formula & space group & system & method & remark & result \\
\hline
Ni2Pd3Fe & P2/m, #10 & - & DFT-PBEsol & doubtful: it relaxed to a cell whose proportions differ from the given one's by over 8% & longitudinal speed of sound in a polycrystal 5.521 km/s; transverse speed of sound in a polycrystal 2.885 km/s; elastic Debye temperature 410.6 K \\
Mo2NbTi & P4/mmm, #123 & Pb(Mo) center, 1 in 16 & DFT-HSE06 & - & density of states within about 0.4 eV of the Fermi level 0.837 states/eV per atom \\
Pt7CaBa2B2 & C2/m, #12 & Pt(Ba) (q = 0) center, 36-atom cell & BEEF-vdW & - & density of states within about 0.4 eV of the Fermi level 0.321 states/eV per atom \\
(110)-oriented PdPtCa2 surface & Fm-3m, #225 & 7.3 Å film & DFT-HSE06 & doubtful: it includes the strain energy of another functional's geometry & surface energy 0.81 J/m2 \\
Nb2Ta2Se3S3 & Pm, #6 & - & DFT-HSE06 & - & computed band gap 0.00 eV \\
(010)-oriented Ni3CoFe2 surface & Cmmm, #65 & 10.4 Å film & DFT-PBEsol & - & surface energy 2.70 J/m2 \\
Ru5Rh & - & (100) film, about 12 Å thick ({10-11} on the underlying hexagonal axes) & DFT-HSE06 & - & density of states within about 0.2 eV of the Fermi level 0.777 states/eV per atom \\
In2Zn3Ba2 & C2/m, #12 & Ga(Zn) center (4-fold site), 1 in 12 & DFT-HSE06 & - & density of states within about 0.4 eV of the Fermi level 0.566 states/eV per atom \\
BiMnSr2O6 & C2/m, #12 & - & DFT-HSE06 & - & computed band gap 0.00 eV \\
Zn3Ru6VNb2 & Immm, #71 & - & DFT-HSE06 & - & volume 14.0 Å³/atom \\
PtCs2Cl4 & P4/mmm, #123 & Cu(Pt) center, 1 in 4 & DFT-HSE06 & - & substitution energy -0.08 eV \\
(0001)-oriented NiCo2V surface & R-3m, #166 & 17.9 Å film & DFT-PBEsol & doubtful & surface energy 3.15 J/m2 \\
CrSi4P4 & P1, #1 & Pb(P) center (site 1 of 4), 1 in 16 & PBEsol+DMFT & - & largest lasting moment of a d shell in the paramagnet 2.514 μB; largest instantaneous moment of a d shell 2.912 μB \\
(100)-oriented Pd4InSb3 surface & Imm2, #44 & 8.1 Å film & DFT-r2SCAN & - & mean distance to the nearest neighbour 2.637 Å; distance between the film's outermost nuclei 6.361 Å; shortest distance between two atoms 2.586 Å \\
Sr2In & I4/mmm & neutral In vacancy, 27-atom cell, In-rich & DFT-PBEsol & - & formation energy 1.33 eV \\
ZnAl2Se4 & I41/amd & Ti substituting for Al, 1 in 8 & DFT-PBEsol & - & net spin moment of the cell 1 μB; largest spin moment on one atom 0.757 μB \\